First-principles data

According to harmonic transition-state theory on rev-vdW-DF2, the reaction Rh(acac)(cod)* → Rh(CH3C(O)CHC(CH2)O)(cod)* + H* on Rh(211) precovered with 4.5 Si per nm² (1.78 nm² cell, acac: acetylacetonate, cod: 1,5-cyclooctadiene) (remark: this method missed its lab check on clean surfaces' barriers; may be too fast, as any rise to the separated fragments isn't counted) has a log10(k_1/s⁻¹), forward step, T = 200 °C of 7.6, a log10(k_1/s⁻¹), forward step, T = 300 °C of 8.5, a log10(k_1/s⁻¹), forward step, T = 400 °C of 9.2 and a log10 of the reactive sticking probability at 300 °C of 0.0.

At the harmonic transition-state theory on RPBE//rev-vdW-DF2 level, the reaction Ru(C6H6)(chd)* → Ru(cyclo[CH2CHCHCHCHCH])(C6H6)* + H* on Al-terminated RuAl(100) precovered with 22.3 Ru per nm² (1.61 nm² cell, chd: 1,3-cyclohexadiene) (remark: the surface itself rearranges; an adsorbate's ring lies on the surface, and has nearly left its metal; it may split as it lands; the barrier may be far too high, as the path may not begin at the reactant's lowest pose; the saddle has no imaginary mode on a rigid slab; the program warned about an electronic state; the search may have missed a lower arrangement of the layer; DFT didn't follow the whole path; may be too fast, as any rise to the separated fragments isn't counted) shows a log10(k_1/s⁻¹), forward step, T = 200 °C of -2.1, a log10(k_1/s⁻¹), forward step, T = 300 °C of 0.5 and a log10(k_1/s⁻¹), forward step, T = 400 °C of 2.4.

At the harmonic transition-state theory on r2SCAN+rVV10//rev-vdW-DF2 level, the reaction Ru(Me-amd)2(CO)2* → Ru(CH3NC(CH3)NCH2)(Me-amd)(CO)2* + H* on Ru(0001) precovered with 1.9 Me-amd per nm² (1.59 nm² cell, Me-amd: N,N'-dimethylacetamidinate) (remark: the same calculation in rev-vdW-DF2 missed its lab check on clean surfaces' barriers; may be too fast, as any rise to the separated fragments isn't counted) shows a log10(k_1/s⁻¹), forward step, T = 200 °C of 9.3, a log10(k_1/s⁻¹), forward step, T = 300 °C of 10.0, a log10(k_1/s⁻¹), forward step, T = 400 °C of 10.4 and a log10 of the reactive uptake coefficient at 300 °C, excluding site blocking by the layer of 0.0.

At the harmonic transition-state theory on RPBE//rev-vdW-DF2 level, conversion of the ring species cyclo[CH2CH2CH2CH2CH2CH2CH2CH]* to cyclo[CH2CH2CH2CH2CH2CH2CHCH]* with release of H* onto Ir(100) shows a log10(k_1/s⁻¹), forward step, T = 200 °C of 10.4, a log10(k_1/s⁻¹), forward step, T = 300 °C of 10.8, a log10(k_1/s⁻¹), forward step, T = 400 °C of 11.1 and a log10 of the reverse rate constant in s⁻¹ at 300 °C, per site at unit coverages of 5.6.